When Hf3IrC2 (P63/mmc) is calculated with DFT (r2SCAN), the cell volume per atom is 14 Å3/atom.
We ran DFT (r2SCAN) on TiCuSi2 (P4/nmm) and found that its E_f is -0.4 eV per atom.
When CuNiF8 (P2/c) is calculated with DFT (r2SCAN), the E_f is -1.4 eV per atom.
When Mn(NH2)2 (P42/nmc) is calculated with r²SCAN+U+rVV10, the K0 is 26 GPa.
When GdBiO3 (R-3) is calculated with DFT (r2SCAN), the K0 is 75 GPa.
When Y2BiO5 (Immm) is calculated with r²SCAN+rVV10, the density is 6.53 g cm⁻³, the energy relative to competing phases is 217 meV per atom, the cohesive energy Ec is 5.90 eV per atom and the density of states at the Fermi level is 0.10 per eV per atom.
We ran r²SCAN+rVV10 on Ni3PdSb3 (P63/mmc) and found that its magnetization M is 0.0 μ_B/atom.
We ran DFT (r2SCAN) on LaCmAu2 (C2/m) and found that its maximum local magnetic moment is 6.92 μB, its saturation magnetization is 0.00 T, its Fermi-level spin polarization magnitude is 0.00 % and its energy of the lowest non-ferromagnetic order relative to the ferromagnetic state is -26 meV per magnetic atom.
When Te2S (Fdd2) is calculated with r²SCAN+rVV10, the magnetization M is 0.0 μ_B/atom.
Experimentally, Cr3S4 (C2/m) has an ordered moment of 2.3 μB (monoclinic, for Cr, neutron diffraction). When brezinaite (Cr3S4) (C2/m) is calculated with DFT (r2SCAN), the maximum local magnetic moment is 3.19 μB, the saturation magnetization is 0.00 T, the Fermi-level spin polarization magnitude is 0.00 % and the energy of the lowest non-ferromagnetic order relative to the ferromagnetic state is -11 meV per magnetic atom.
When Ag5H2F12 (P21/c) is calculated with DFT (r2SCAN), the K0 is 48 GPa.
We ran DD-r²SCANH on MgSiO3 (R32) and found that its DD-r2SCANH minimum direct gap minus fundamental gap is 0.18 eV.
When YRhH6 (R-3m) is calculated with DFT (r2SCAN), the E_f is -0.4 eV per atom.
When NaFe5O8 (Cm) is calculated with r²SCAN+U, the cell volume per atom is 11 Å3/atom.
When SrMn(CO3)2 (P21) is calculated with r²SCAN+U, the cell volume per atom is 12 Å3/atom.
We ran r²SCAN+rVV10 on Zn2ZrTiTe6 (Pm) (no spin) and found that its cell volume per atom is 30 Å3/atom.
We ran DFT (r2SCAN) on ZrAuIn (F-43m) and found that its E(ZrBeSi-type) − E(this structure) is 111 meV per atom.
When AlHf3N5 (Pnma) is calculated with DFT (r2SCAN), the E_f is -1.8 eV per atom.
When the HfHO(001) surface (P-4m2) is calculated with r²SCAN+rVV10, the surface energy γ is 1.9 J/m².
When MgNb2Se4 (Pnnm) (NM calculation) is calculated with r²SCAN+rVV10, the cell volume per atom is 20 Å3/atom.
We ran r²SCAN+rVV10 on Pt3Se2 (C2/m) and found that its density is 13.38 g cm⁻³, its energy relative to competing phases is 83 meV per atom, its cohesive energy Ec is 5.00 eV per atom and its density of states at the Fermi level is 0.72 per eV per atom.
When the K3SiTe3(001) surface (C2/m) is calculated with DFT (r2SCAN), the surface energy γ is 0.3 J/m².
We ran PET-OMat, harmonic, on a structure that the potential relaxed and DFT didn't on SrCu2F6 (Pnma) and found that its lowest zone-center optical phonon frequency (MLIP, imaginary shown as negative) is 53 cm-1, its highest Γ-point phonon frequency without LO-TO splitting (machine-learning potential) is 510 cm-1, its lowest phonon frequency at cell-doubling wavevectors from a machine-learning potential (negative if imaginary) is 32 cm-1, its largest imaginary phonon frequency from a machine-learning potential (given as negative, 0 if none) is 0 cm-1, its highest phonon wavenumber calculated with a machine-learning force field is 510 cm-1 and its mean phonon frequency ⟨ω⟩ (MLIP) is 229 cm-1.
We ran DFT (r2SCAN) on the Zn2CrN3(110) surface (Cmc21) and found that its E_vac − EF is 4.9 eV.
When Mn4C3N (P-6m2) is calculated with DFT (r2SCAN), the shear modulus G is 248 GPa and the Young's modulus E is 611 GPa.
When InTiF4 (Cmcm) is calculated with r²SCAN+U, the density is 4.21 g cm⁻³, the energy relative to competing phases is 35 meV per atom and the density of states at the Fermi level is 0.01 per eV per atom.
When Be2AlPN4 (Pmn21) is calculated with DFT (r2SCAN), the shear modulus G is 172 GPa and the Young's modulus E is 412 GPa.
When Li2Hf2RhPtAlSn (R3m) is calculated with hybrid DFT (HSE06), the theoretical band gap Eg is 1.7 eV.
When Li2Al2VO5 (R3m) is calculated with r²SCAN+U, the cell volume per atom is 9 Å3/atom.
We ran r²SCAN+rVV10 on Cu2Hg2SnSe5 (P1) and found that its density is 6.71 g cm⁻³, its energy relative to competing phases is 130 meV per atom and its cohesive energy Ec is 2.85 eV per atom.
We ran DFT (r2SCAN) on ThFeC2 (Cc) and found that its E_f is -0.2 eV per atom.
When the (0001) surface of La2O3 (R-3c) is calculated with DFT (r2SCAN), the surface energy γ is 1.0 J/m².